HSE06 ΔSCF on r²SCAN+rVV10 geometries predicts that a surface Zn atom (bonded to 3 O, and to O of the adsorbate; 1.8 Å below the adsorbate-free surface's top heavy atom) beside intact adsorbed dicobalt hexacarbonyl tert-butylacetylene on InGaZnO4 (amorphous, bare surface) (coverage = 0.86/nm2) (remark: its lab check passed, but had no case like this; one small patch, and a learned potential made the glass; its calibration, in a metal, may not carry over) has a core-level Zn 2p3/2 binding energy (from the vacuum level of the adsorbate-free surface, calibrated to one measured line) of 1027.92 eV.